Simulation summary

Q: What does r2SCAN, under hydrostatic pressure give for monoclinic Ag2MnGaO4 in C2/m, monoclinic?
A: The bulk modulus under hydrostatic pressure is 140 GPa.

Task: estimate the r2SCAN+rVV10 result for Bi2O2S in Pnnm.
Answer: computed band gap 1.2 eV

Task: estimate the r2SCAN result for tetragonal KH4Cl5 in I4_1/a, tetragonal.
Answer: density 1.49 g/cm³, energy above competing phases 6 meV/atom and cohesive energy 2.59 eV/atom

Task: estimate the HSE06 result for tetragonal ThNF in P4/nmm, tetragonal.
Answer: volume 16 Å³ per atom

Task: estimate the r2SCAN result for tetragonal TiFeNiAl in P4/nmm, tetragonal.
Answer: volume 12 Å³ per atom

Task: estimate the r2SCAN result for Ca2CuZn in Amm2.
Answer: formation energy -0.2 eV per atom

Q: What does r2SCAN+U give for orthorhombic MnO in Cmc2_1, orthorhombic?
A: The largest atomic moment is 4.00 μB, the magnetisation is 0.00 T and the lead of parallel spins over the best other order is -172 meV per magnetic atom.
In experiments on MnO (Fm-3m), the ordered moment is 5 μB (for Mn, neutron diffraction).

Task: estimate the r2SCAN+rVV10 result for orthorhombic UO3 in P2_12_12_1, orthorhombic.
Answer: shear modulus 52 GPa and Young's modulus 131 GPa

Q: What does r2SCAN give for monoclinic Na2GeO3 in C2/c, monoclinic (spin-unpolarized)?
A: The density is 4.43 g/cm³ and the cohesive energy is 4.31 eV/atom.
In the lab, Na2GeO3 (orthorhombic, Cmc21) shows a density of 3.31 g/cm³.

Q: What does r2SCAN give for orthorhombic K2NaFeO2 in Ama2, orthorhombic?
A: The density is 2.60 g/cm³, the energy above competing phases is 61 meV/atom and the cohesive energy is 3.43 eV/atom.

Task: estimate the HSE06 result for Li3RhO3 in P-31c.
Answer: computed least direct gap 3.24 eV

Q: What does r2SCAN+rVV10 give for tetragonal MgIn2Te4 in I-42m, tetragonal?
A: The net magnetic moment is 0.0 μB per atom.